With r²SCAN, we obtain for B3Nb2Pb (Cmmm, orthorhombic) a calculated band gap E_g of 0.00 eV. With r²SCAN, we obtain for MgN4SiZnZr (Pc, monoclinic) a calculated band gap E_g of 3.35 eV. Calculations on As24GaGdGe15P8Zn15 (P1, triclinic) with HSE06 yield a calculated band gap E_g of 1.22 eV. Calculations on O6Tl2W (P212121, orthorhombic) with HSE06 yield a calculated band gap E_g of 2.60 eV. Calculations on K2BeSnSe4 (I-42m) with PBEsol yield a calculated band gap E_g of 1.66 eV. Calculations on Li5O4Tl (Pmmn, orthorhombic) with DD-r2SCANH with spin-orbit coupling yield a calculated band gap E_g of 4.30 eV. With HSE06, we obtain for Li3Pr8CuTa4O24 (P-1) (remark: 4f levels left out) a calculated band gap E_g of 2.62 eV. With HSE06, we obtain for ordered Ba0.5Sr1.5GaNbO6 (Ibam, orthorhombic) a calculated band gap E_g of 4.84 eV.